SiO2 on Si(001) (model 3), Si atom (bonded to 4 Si at 2.31 to 2.36 Å; 2.4 Å from the defect's centre; 4.8 Å into the Si from the interface) at a Si vacancy (charge +1; spin moment 1 μB; 3.4 Å into the Si from the interface) in a stack by PBEsol ΔSCF on HSE06 geometries (remark: atoms' shifts narrowly missed their lab check; one small model of the interface; the mean of any spin-split line; atoms move off their sites; the defect has rebonded away from its first site; the frozen core made Si's shifts 12% too large in test molecules) => ΔEB(Si 2p) relative to the same atom in the defect-free system 0.17 eV